## amorphous In-Ga-Zn oxide (In:Ga:Zn = 10:1:1), O atom (bonded to 2 In and 2 Zn; 3.07 Å from the defect) at an O vacancy holding one H (charge -1; as H on metal; the missing O was bonded to 3 In and 1 Zn; nearest metals In at 1.7 Å, In at 2.0 Å, In at 2.3 Å, In at 3.5 Å and In at 3.9 Å)
LAK on r²SCAN geometries results
remark: such values missed their lab check; a learned potential made the glass; it may ionize in a larger cell; metals trap two of the electrons, and in HSE06 such forms are almost never as stable as charge +1
C_Q(¹⁷O): 0.98 MHz